Calculations on SiH4* + Cl* → SiH3* + HCl* over Rh(211) at an Cl precoverage of 5.6 per nm² (1.07 nm² cell) with rev-vdW-DF2 (remark: this method missed its lab check on clean surfaces' barriers; an adsorbed state may be short-lived; only an estimate, as no saddle converged) yield a reverse activation energy relative to the separately adsorbed products of 2.09 eV.
Calculations on SiH2Cl2* → SiHCl2* + H* on Co/Si-terminated CoSi(100) with 2.6 acac per nm² (1.56 nm² cell, acac: acetylacetonate) with r2SCAN+rVV10//rev-vdW-DF2 (remark: the same calculation in rev-vdW-DF2 missed its lab check on clean surfaces' barriers; the slab's lower magnetic state isn't used) yield a reverse activation energy relative to the separately adsorbed products of 0.84 eV.
With optB88-vdW//rev-vdW-DF2, we obtain for CCO* → CO* + C* on O/Mo(321) (O precoverage = 18.9 nm⁻²) (1.11 nm² cell) (remark: the same calculation in rev-vdW-DF2 missed its lab check on clean surfaces' barriers; the surface itself rearranges; the layer rearranges into a higher form than its reference, and a lower one may exist; an adsorbed state may be short-lived; the layer has a lower arrangement that the search missed; counts from the reactant's rearranged layer; may include a further rebuilding of the surface) a reverse activation energy relative to the separately adsorbed products of 4.00 eV.
Calculations on Si3H8(ads) → SiH3SiH2SiH2(ads) + H(ads) on CoSi2(111) (Si termination, Cl precoverage 9.0 nm⁻²) (1.12 nm² cell) with RPBE//rev-vdW-DF2 (remark: the surface itself rearranges; the layer rearranges into a higher form than its reference, and a lower one may exist; may include a further rebuilding of the surface; a lower path may have been missed) yield a reverse activation energy relative to the separately adsorbed products of 1.30 eV and an energy of the activated complex relative to the reactant in the gas phase of 3.22 eV.
With rev-vdW-DF2, we obtain for the reaction SiH4* → SiH3* + H* on Si-terminated NbSi2(10-12) precovered with 5.2 I per nm² (1.53 nm² cell) (remark: this method missed its lab check on clean surfaces' barriers; the layer rearranges into a higher form than its reference, and a lower one may exist; an adsorbed state may be short-lived; the surface itself rearranges) a reverse activation energy relative to the separately adsorbed products of 0.74 eV.
Calculations on the SiH2I2* → SiHI2* + H* step on PtSi(011) with Si termination, axes b < a < c, and 6.3 Cl per nm² preadsorbed (1.58 nm² cell) with RPBE//rev-vdW-DF2 (remark: the surface itself rearranges) yield a reverse activation energy relative to the separately adsorbed products of 1.03 eV and an energy of the activated complex relative to the reactant in the gas phase of 2.84 eV.
With rev-vdW-DF2, we obtain for the decomposition of SiH4* to SiH3* + H* over Ni/Si-terminated NiSi(111) in the presence of preadsorbed atomic chlorine (6.9 atoms/nm²) (1.16 nm² cell) (remark: this method missed its lab check on clean surfaces' barriers; the layer rearranges into a higher form than its reference, and a lower one may exist) a reverse activation energy relative to the separately adsorbed products of 0.53 eV.
With RPBE//rev-vdW-DF2, we obtain for the reaction SiH2I2* → SiH2I* + I* on Si-terminated Mo3Si(110) precovered with 5.9 I per nm² (1.35 nm² cell) (remark: only an estimate, as no saddle converged) a reverse activation energy relative to the separately adsorbed products of 0.29 eV.
With rev-vdW-DF2, we obtain for the decomposition of adsorbed Si3H8 to adsorbed SiH3SiHSiH3 and adsorbed H on silicon-terminated tetragonal WSi2(112) with 9.6 extra silicon atoms preadsorbed per square nanometer (1.24 nm² cell) (remark: this method missed its lab check on clean surfaces' barriers; the surface itself rearranges) a reverse activation energy relative to the separately adsorbed products of 1.18 eV.
Calculations on the elementary step SiH3CH3(ads) → SiH2CH3(ads) + H(ads) on CsCl-structured RuSi(110) terminated by both Ru and Si, at CO precoverage of 6.2 nm⁻² (0.97 nm² cell) with optB88-vdW//rev-vdW-DF2 (remark: the same calculation in rev-vdW-DF2 missed its lab check on clean surfaces' barriers) yield a reverse activation energy relative to the separately adsorbed products of 0.93 eV, an energy of the activated complex relative to the reactant in the gas phase of -0.27 eV and a ΔETS relative to the clean surface (gas-phase reference for both) of 0.84 eV.
With rev-vdW-DF2, we obtain for the reaction Si2H6* → 2 SiH3* on Si-terminated IrSi(011) (axes b < a < c) precovered with 5.1 F per nm² (1.57 nm² cell) (remark: this method missed its lab check on clean surfaces' barriers; only an estimate, as no saddle converged; further bonds break past the saddle) a reverse activation energy relative to the separately adsorbed products of 3.16 eV.
With rev-vdW-DF2, we obtain for CH3CH2OH* → CH3CH2O* + H* on Ir(111) already carrying 2.9 × 10¹⁴ CH2CHCH2/cm² (1.03 nm² cell) (remark: this method missed its lab check on clean surfaces' barriers; the layer rearranges into a higher form than its reference, and a lower one may exist) a reverse activation energy relative to the separately adsorbed products of 0.68 eV.
With rev-vdW-DF2, we obtain for the reaction Si3H8* → SiH3SiHSiH3* + H* on Ni-terminated δ-Ni2Si(100) (axes b < a < c) precovered with 13.4 Si per nm² (1.05 nm² cell) (remark: this method missed its lab check on clean surfaces' barriers; the surface itself rearranges) a reverse activation energy relative to the separately adsorbed products of 1.87 eV.
Calculations on the reaction Si2H6* + F* → SiH3SiH2* + HF* on Ru(0001) precovered with 11.8 F per nm² (1.02 nm² cell) with rev-vdW-DF2 (remark: this method missed its lab check on clean surfaces' barriers; an adsorbed state may be short-lived; only an estimate, as no saddle converged) yield a reverse activation energy relative to the separately adsorbed products of 2.04 eV.
With rev-vdW-DF2, we obtain for Cl loss from adsorbed Al(CH3)2Cl to give Al(CH3)2* and Cl* on Al/Co-terminated CoAl(110) with 14.3 atoms/nm² of predeposited Al (0.91 nm² cell) (remark: this method missed its lab check on clean surfaces' barriers; an adsorbed state may be short-lived; further bonds break past the saddle) a reverse activation energy relative to the separately adsorbed products of 0.04 eV.
Calculations on AlCl* → Al* + Cl* bond scission on Al/Rh-terminated RhAl (110) pre-covered with 8.9 O nm⁻² (1.01 nm² cell) with RPBE//rev-vdW-DF2 (remark: the surface itself rearranges; the saddle has no imaginary mode on a rigid slab; the layer rearranges into a higher form than its reference, and a lower one may exist; may include a further rebuilding of the surface) yield a reverse activation energy relative to the separately adsorbed products of 1.14 eV.
Calculations on the reaction Si2H6* → SiH3SiH2* + H* on Si-terminated C54-TiSi2(111) precovered with 1.7 C6H6 per nm² (1.82 nm² cell) with r2SCAN+rVV10//rev-vdW-DF2 (remark: the same calculation in rev-vdW-DF2 missed its lab check on clean surfaces' barriers) yield a reverse activation energy relative to the separately adsorbed products of 0.40 eV and an energy of the activated complex relative to the reactant in the gas phase of -0.58 eV.
Calculations on the reaction AlH(CH3)2* → AlH(CH3)* + CH3* on the Al/Ir termination of IrAl(110) precovered by CH3 at 7.8 per nm² (1.02 nm² cell) with RPBE//rev-vdW-DF2 (remark: the surface itself rearranges; the layer rearranges into a higher form than its reference, and a lower one may exist; the saddle has no imaginary mode on a rigid slab) yield a reverse activation energy relative to the separately adsorbed products of 1.30 eV.
Calculations on SiH2Cl2(ads) → SiH2Cl(ads) + Cl(ads) on TaSi2(10-12) (Si termination, Br precoverage 7.9 nm⁻²) (1.53 nm² cell) with r2SCAN+rVV10//rev-vdW-DF2 (remark: the same calculation in rev-vdW-DF2 missed its lab check on clean surfaces' barriers; the surface itself rearranges; the layer rearranges into a lower form than its reference; the layer rearranges into a higher form than its reference, and a lower one may exist; an adsorbed state may be short-lived; the layer has a lower arrangement that the search missed; may include a further rebuilding of the surface; only an estimate, as no saddle converged) yield a reverse activation energy relative to the separately adsorbed products of 1.70 eV.
With RPBE//rev-vdW-DF2, we obtain for the reaction Si3H8* → SiH3SiH2* + SiH3* on Si-terminated tetragonal MoSi2(112) precovered with 3.6 (Cp) per nm² (1.65 nm² cell) (remark: the layer rearranges into a higher form than its reference, and a lower one may exist; the barrier may be too high, as the path starts above the reactants' lowest state; the search may have missed a lower arrangement of the layer) a reverse activation energy relative to the separately adsorbed products of 1.36 eV.
Calculations on the reaction SiHCl3* → SiHCl2* + Cl* on Si-terminated NiSi2(111) precovered with 15.6 Ni per nm² (1.15 nm² cell) with rev-vdW-DF2 (remark: this method missed its lab check on clean surfaces' barriers; a reactant or product has no intact minimum) yield a reverse activation energy relative to the separately adsorbed products of 0.64 eV, an energy of the activated complex relative to the reactant in the gas phase of -1.25 eV and a ΔETS relative to the clean surface (gas-phase reference for both) of -1.34 eV.
With rev-vdW-DF2, we obtain for the reaction SiH3CH3* → CH3* + SiH3* on Si-terminated MnP-type RhSi(011) (axes b < a < c) precovered with 20.2 Rh per nm² (1.58 nm² cell) (remark: this method missed its lab check on clean surfaces' barriers; the path may rise further; only an estimate, as no saddle converged; further bonds break past the saddle) a reverse activation energy relative to the separately adsorbed products of 1.51 eV and an energy of the activated complex relative to the reactant in the gas phase of -1.18 eV.
Calculations on the reaction AlH(CH3)2* → Al(CH3)2* + H* on Al/Ni-terminated NiAl(110) precovered with 3.2 CH2CHCH2 per nm² (0.94 nm² cell) with r2SCAN+rVV10//rev-vdW-DF2 (remark: the same calculation in rev-vdW-DF2 missed its lab check on clean surfaces' barriers; the layer rearranges into a lower form than its reference) yield a reverse activation energy relative to the separately adsorbed products of 0.29 eV.
Calculations on the reaction H2* → 2 H* on Al-terminated RuAl(100) precovered with 3.7 N(CH3)2 per nm² (1.07 nm² cell) with rev-vdW-DF2 (remark: this method missed its lab check on clean surfaces' barriers; the layer has a lower arrangement that the search missed; counts from the reactant's rearranged layer) yield a reverse activation energy relative to the separately adsorbed products of 1.31 eV, an energy of the activated complex relative to the reactant in the gas phase of 0.86 eV and a ΔETS relative to the clean surface (gas-phase reference for both) of 0.06 eV.